According to r²SCAN+rVV10, B1 ScAs has a shear modulus of 63 GPa and a Young's modulus of 154 GPa. At the r²SCAN+rVV10 level, Cs2GeSe3 (C2/m, No. 12) shows a bulk modulus of 15 GPa. According to r²SCAN+rVV10, YScS2 (R-3m, No. 166) has a formation energy of -2.22 eV per atom. At the r2SCAN meta-GGA level, CuVO3 (C2/c, No. 15) shows a formation energy of -1.91 eV per atom. According to r2SCAN meta-GGA, Cu24Ti3Mo4TcSe32 (I-42m, No. 121) has a largest atomic moment of 0.94 μB, a magnetisation of 0.02 T, a size of the spin polarisation at Fermi level of 99 % and a lead of parallel spins over the best other order of 14 meV per magnetic atom. According to r2SCAN meta-GGA, MgAl2GeN4 (I-42m, No. 121) has a density of 3.89 g/cm³, an energy above competing phases of 37 meV/atom and a cohesive energy of 5.13 eV/atom. At the the study of adsorption in HSE06+D4 (starting from r²SCAN's structures) level, the (112) surface plane of La2Ni4AgGe3 (P-4m2, No. 115) shows an adsorption energy of H by HSE06+D4 of -0.59 eV, an adsorption energy of CO by HSE06+D4 of -1.71 eV and an adsorption energy of H less that of CO by HSE06+D4 of 1.12 eV. At the r²SCANh level, Mg18Zn18OSe17S18 (P3m1, No. 156) shows a net magnetic moment of 0.00 μB per atom. According to r2SCAN meta-GGA, HgZn3Te4 (Pmn21, No. 31) has a density of 6.26 g/cm³, an energy above competing phases of 10 meV/atom and a cohesive energy of 2.21 eV/atom. According to HSE06 hybrid DFT, Ho2Se3 (Fddd, No. 70) (remark: 4f levels left out) has a calculated band gap of 1.97 eV. According to the RPA on formation and cohesion (on r²SCAN's orbitals), LaIn2Bi (P4/mmm, No. 123) has a formation energy by the RPA of -0.58 eV per atom. At the DFT (PBEsol) level, the (102) surface of Hf4NiGa (P4/mcc) (no spin) shows a work function of 3.73 eV. At the r²SCAN+rVV10 level, CsMnAs (P4/nmm, No. 129) shows a bulk modulus of 25 GPa. At the r²SCAN+rVV10 level, Pt4Zn3Al (I4/mmm, No. 139) shows a formation energy of -0.75 eV per atom. At the r2SCAN meta-GGA level, Mo (P63/mmc) shows a formation energy of 0.50 eV per atom. According to r2SCAN meta-GGA, YPd8Au2 (C2/m, No. 12) has a volume of 16.2 Å³ per atom.